First-principles data

Formula; Space group; Method; Result
Yb3AgO6; P-1; r2SCAN; "distance between the nearest silver and oxygen atoms 2.00 Å; distance between the nearest ytterbium and oxygen atoms 2.18 Å"
O8RbRh4; C2/m; r2SCAN; "distance between the nearest rhodium and oxygen atoms 1.94 Å; distance between the nearest rubidium and oxygen atoms 2.97 Å"
KO8P2Pa; P-3; r2SCAN; "distance between the nearest phosphorus and oxygen atoms 1.48 Å; distance between the nearest protactinium and oxygen atoms 2.17 Å; distance between the nearest potassium and oxygen atoms 3.11 Å"
BPd6Sc2; Fm-3m; r2SCAN; "distance between the nearest palladium and boron atoms 2.09 Å; distance between the nearest scandium and palladium atoms 2.88 Å"
C28H32B2N8O2S4U; P-1; r2SCAN+rVV10; "distance between the nearest hydrogen and carbon atoms 1.08 Å; distance between the nearest hydrogen and boron atoms 1.20 Å; distance between the nearest nitrogen and carbon atoms 1.35 Å; nearest-neighbour C–C distance 1.36 Å; distance between the nearest carbon and sulfur atoms 1.72 Å; distance between the nearest uranium and oxygen atoms 1.79 Å"
Ba2Se7SrTh; Imm2; r2SCAN+rVV10; "nearest-neighbour Se–Se distance 2.37 Å; distance between the nearest thorium and selenium atoms 2.94 Å; distance between the nearest strontium and selenium atoms 3.20 Å; distance between the nearest barium and selenium atoms 3.23 Å"
Y3Rh2Ga4; C2/m; r2SCAN; "distance between the nearest rhodium and gallium atoms 2.52 Å; distance between the nearest yttrium and rhodium atoms 2.95 Å; distance between the nearest yttrium and gallium atoms 2.98 Å"
Au3Rb2; Immm; r2SCAN; "nearest-neighbour Au–Au distance 2.73 Å; distance between the nearest rubidium and gold atoms 3.46 Å"
AgF6Li2Pd; P1; r2SCAN; "distance between the nearest lithium and fluorine atoms 1.86 Å; distance between the nearest palladium and fluorine atoms 1.97 Å; distance between the nearest silver and fluorine atoms 2.31 Å"
CsNiCr2O8; P-1; r2SCAN+U; "distance between the nearest chromium and oxygen atoms 1.61 Å; distance between the nearest nickel and oxygen atoms 1.87 Å; distance between the nearest cesium and oxygen atoms 3.09 Å"
Ba2Cu6O13Sr2Y2; Fmm2; r2SCAN+U; "distance between the nearest copper and oxygen atoms 1.81 Å; distance between the nearest yttrium and oxygen atoms 2.34 Å; distance between the nearest strontium and oxygen atoms 2.58 Å; distance between the nearest barium and oxygen atoms 2.71 Å"
C12H20; P-1; r2SCAN+rVV10; "distance between the nearest carbon and hydrogen atoms 1.09 Å; nearest-neighbour C–C distance 1.35 Å"
Cl5Hg2Na; P1; r2SCAN+rVV10; "distance between the nearest mercury and chlorine atoms 2.33 Å; distance between the nearest sodium and chlorine atoms 2.68 Å"
Na3Cr3SiS8; R-3m; r2SCAN; "distance between the nearest silicon and sulfur atoms 2.33 Å; distance between the nearest chromium and sulfur atoms 2.41 Å; distance between the nearest sodium and sulfur atoms 2.83 Å"
Al2SiTi; I4/mmm; r2SCAN; "nearest-neighbour Al–Al distance 2.63 Å; distance between the nearest titanium and silicon atoms 2.63 Å"
Al9Ru2Y3; Immm; r2SCAN; "nearest-neighbour Al–Al distance 2.57 Å; distance between the nearest ruthenium and aluminum atoms 2.57 Å; distance between the nearest yttrium and ruthenium atoms 3.01 Å; distance between the nearest yttrium and aluminum atoms 3.12 Å"
Cu4Ni5Pt4; I4/m; r2SCAN; "nearest-neighbour Ni–Ni distance 2.50 Å; nearest-neighbour Cu–Cu distance 2.51 Å; distance between the nearest nickel and platinum atoms 2.53 Å"
Al3HfRh4; R-3m; r2SCAN; "distance between the nearest rhodium and aluminum atoms 2.55 Å; distance between the nearest hafnium and rhodium atoms 2.68 Å"
Ag4La5; C2/m; r2SCAN; "nearest-neighbour Ag–Ag distance 2.87 Å; distance between the nearest lanthanum and silver atoms 3.05 Å"
ClLaO2Pb; P21/m; r2SCAN; "distance between the nearest lead and oxygen atoms 2.32 Å; distance between the nearest lanthanum and oxygen atoms 2.34 Å; distance between the nearest lanthanum and chlorine atoms 3.03 Å"
MnPaPb2S5; Cmc21; r2SCAN; "distance between the nearest manganese and sulfur atoms 2.36 Å; distance between the nearest protactinium and sulfur atoms 2.73 Å; distance between the nearest lead and sulfur atoms 2.84 Å"
Ir4Sn4Sr3; I-43m; r2SCAN; "distance between the nearest iridium and tin atoms 2.57 Å; distance between the nearest strontium and tin atoms 3.33 Å"
AgK3Np2Se6; C2/m; r2SCAN+rVV10; "distance between the nearest neptunium and selenium atoms 2.84 Å; distance between the nearest silver and selenium atoms 2.94 Å; distance between the nearest potassium and selenium atoms 3.21 Å"
CsWF6; C2/c; r2SCAN+U; "distance between the nearest tungsten and fluorine atoms 1.89 Å; distance between the nearest cesium and fluorine atoms 3.07 Å"